Calculated properties

Q: What does r2SCAN+rVV10 give for neutral V_Ba (next to 5 Br and 1 Ge) in Ba4GeBr4 (C2/m, No. 12) (27-atom cell) (remark: doubtful: the moment doesn't fit the electron count, so bands are partly filled on this k-mesh)?
A: The cell spin magnetic moment is 1 μB and the maximum atom-resolved spin moment is 0.514 μB.

Q: What does AM05 give for the (10-10) surface of ScAuSn (P63mc) (3.9 Å film) (remark: doubtful: it includes the strain energy of another functional's geometry)?
A: The surface formation energy is 1.5 J/m2.

Q: What does DFT (r2SCAN) give for the cesium potassium rubidium sulfide Cs3K2RbS6 (Imm2, No. 44)?
A: The compression modulus is 14 GPa.

Q: What does hybrid DFT (HSE06) give for a (010) slab of copper germanate (CuGeO3) (P2_1/c, No. 14) (10.1 Å film) (remark: doubtful: two programs disagree under PBEsol)?
A: The surface formation energy is 1.2 J/m2.

Task: estimate the DFT (r2SCAN) result for neutral V_Sc in intermetallic CaScIn6 (P4/mmm, No. 123) (32-atom cell).
Answer: mean outward displacement of first-shell atoms from the defect site -0.062 Å and largest host-atom relaxation distance 0.087 Å

Task: estimate the DFT (PBEsol) result for intermetallic SrNi4Sn2 (I4/mcm, No. 140).
Answer: formation energy per atom -0.4 eV per atom

Q: What does DFT (r2SCAN) give for intermetallic MgAgCuIn (110) (F-43m, No. 216) (4.6 Å film)?
A: The work function φ is 4.1 eV.

Task: estimate the PET-OMat-S (machine-learned potential) result for TiTa2Se4 (C2/m).
Answer: formation energy per atom -0.9 eV per atom